Q: What does HSE06 give for V$_4$Si$_2$CN [#164]?
A: The mean atomic volume is 11 Å³/atom.

Task: estimate the rSCAN result for RuSn2 [I4/mcm] (-0.8% uniaxial strain along [100]).
Answer: D(E) averaged from about 0.2 eV below to about 0.2 eV above E$_F$ 0.586 states/eV per atom

Q: What does HSE06 give for the barium lead tungsten oxide Ba$_2$PbWO$_6$ [#12]?
A: The heat of formation is -2.4 eV per atom.

Q: What does r2SCAN-L give for the iridium aluminum oxide IrAlO$_4$ [#47] (Pmmm-ordered, unlike-pair fraction 50%)?
A: The total magnetic moment per atom is 0.0 μB/atom.